Within DFT-r2SCAN, a neutral B interstitial in WB4 [P63/mmc] (40-atom cell) is found to have a density of states within about 0.4 eV of the Fermi level of 0.136 states/eV per atom. Rb3O4F [I4/mmm] was studied in OFR2, where its density of states within about 0.2 eV of the Fermi level equals 1.448 states/eV per atom. Hf2Ta3Nb3C8 [C2/m] was studied in DFT-r2SCAN, where its formation energy equals -0.84 eV/atom. Ba2SrIn3Sn3H3 [R3] was studied in DFT-HSE06, where its volume equals 26.1 Å³/atom. Within DFT-r2SCAN, a neutral missing carbon atom (Va_C) in V2CGe [R3m] (28-atom cell) is found to have a density of states within about 0.4 eV of the Fermi level of 0.600 states/eV per atom. A tantalum substitutional on yttrium (Ta_Y) (next to 2 Cu, 3 S and 1 Se) in Y4CuSeS2 [P2/m] (1 in 16) was studied in BEEF-vdW (remark: doubtful: it includes the strain energy of another functional's geometry), where its substitution energy equals 3.08 eV. Rh3CuAl2 [P4/mmm] was studied in DFT-r2SCAN, where its lattice constant a equals 2.968 Å and its lattice constant c equals 8.875 Å. An aluminum substitutional on indium (Al_In) in Mg2Pd9In [P4/mmm] (1 in 4) was studied in DFT-PBEsol, where its substitution energy equals -0.69 eV. Within N12, a (001) slab of Hf2TaNbGe2 [Immm] (14.7 Å film) is found to have a work function of 2.95 eV. An aluminum substitutional on carbon (Al_C) (next to 2 Ge and 2 Sn) in SnGe5C2 [Cm] (1 in 8) was studied in DFT-PBEsol (remark: doubtful: it relaxed to a cell whose proportions differ from the given one's by over 8%), where its substitution energy equals -0.04 eV. Sb4Te3SeBr4 [P3m1] was studied in HSE06+D3, where its bulk modulus equals 18 GPa. Within DFT-PBEsol, a (110) slab of RbAgC2 [P4/mmm] (9.5 Å film) is found to have an electron affinity of 2.53 eV. Within mBEEF, MgNiSi [I4/mmm] is found to have a density of states within about 0.4 eV of the Fermi level of 0.483 states/eV per atom. A (110) slab of RuRhAlSi [F-43m] (6.2 Å film) was studied in DFT-PBEsol, where its work function equals 4.90 eV. Within DFT-r2SCAN, a (11-20) slab of CaScSe2 [R-3m] (5.9 Å film) is found to have a mean distance to the nearest neighbour of 2.717 Å, a distance between the film's outermost nuclei of 4.097 Å and a shortest distance between two atoms of 2.622 Å. Within DFT-PBEsol, Hf substituting for Pd in PdTe2 [P-3m1] (1 in 9) is found to have a substitution energy of 0.01 eV. Within DFT-HSE06, an aluminum substitutional on indium (Al_In) in bismuth indate [Pnma] (1 in 8) is found to have a lattice constant a of 5.966 Å, a lattice constant b of 8.048 Å, a lattice constant c of 5.555 Å, a mean distance from the doped site to its 6 nearest neighbours of 1.984 Å and a change in volume per atom of -2.432 %. A magnesium substitutional on manganese (Mg_Mn) in MnFe2Cd [P4/mmm] (1 in 8) was studied in DFT-PBEsol, where its density of states within about 0.4 eV of the Fermi level equals 0.980 states/eV per atom, its spin polarisation near the Fermi level equals -38.88 %, its net spin moment of the cell equals 62.45 μB and its largest spin moment on one atom equals 3.393 μB. A phosphorus substitutional on sulfur (P_S) (site 1 of 5) in Cs2Ba3Cu2Sb2S10 [P-1] (1 in 20) was studied in DD-r2SCANH (remark: doubtful), where its calculated widest gap near the Fermi level equals 1.678 eV. Within DFT-PBEsol, CsKAg2F6 [I422] is found to have a volume of 16.6 Å³/atom. Sr2Zn2InGa5 [C2] was studied in DFT-r2SCAN, where its mean distance from In to its nearest neighbour equals 2.711 Å and its mean distance from Ga to its nearest neighbour equals 2.576 Å. Within HISS+SOC, a (001) slab of LiLuS2 [I4_1/amd] (8.1 Å film) (remark: doubtful: it includes the strain energy of another functional's geometry) is found to have a surface energy of 0.59 J/m2. A (110) slab of Sc2CuS [Cmcm] (10.5 Å film) was studied in DFT-HSE06, where its work function equals 2.98 eV. Within HISS, In4GaAs5 [I-4] is found to have a mean electron effective mass of 0.04 m_e.